Calculated properties

D019 MoIr₃, Nb atom occupying a Mo lattice site, 16.7% Nb by r2SCAN -> lattice constant a 5.510 angstrom, c 4.398 angstrom, mean dopant-site bond length (CN = 12) 2.751 angstrom, relative change in volume per atom 0.484 %
Al₃As₂Sb (P6₃mc, No. 186) by r2SCAN -> lattice constant a 4.120 angstrom, c 20.40 angstrom
Ti₄VGe₃ (C2/c, No. 15) by r2SCAN -> lattice constant a 11.10 angstrom, b lattice parameter 9.909 angstrom, c 5.004 angstrom
ScHfZr6 (P-6m2), W substituting for Zr (site 1 of 2), 1 in 18 by r2SCAN -> lattice constant a 6.439 angstrom, c 5.091 angstrom, mean dopant-site bond length (CN = 12) 3.124 angstrom, relative change in volume per atom -2.062 %